Crystal & Symmetry & System & Theory & Remark & Highest Γ-point phonon frequency [cm^-1] \\
\hline
MgRh2S4 & Fd-3m & - & PET-OMat-S (machine-learned potential) & without LO-TO splitting & 382 \\
Ir₅W & Amm2 & - & PET-MAD-S 1.6 (machine-learned potential) & without LO-TO splitting & 188 \\
strontium hafnium sulfide & I4/mcm & - & PBEsol & without LO-TO splitting & 442 \\
Zn4GeSTe4 & I4mm & - & SevenNet-0 (machine-learned potential) & doubtful: it relaxed to a cell whose proportions differ from the given one's by over 8%; without LO-TO splitting & 272 \\
AgAuO₂ & R3̄m & - & SevenNet-l3i5 (machine-learned potential) & without LO-TO splitting & 487 \\
Ag₄BiIn & F4̄3m & - & HSE06 & without LO-TO splitting & 209 \\
Ti2CoCu & P4/mmm & - & PBEsol & without LO-TO splitting & 270 \\
Ba2MgSO6 & Fm-3m & on the lattice of Sr2MgSO6 & PBEsol & without LO-TO splitting & 760 \\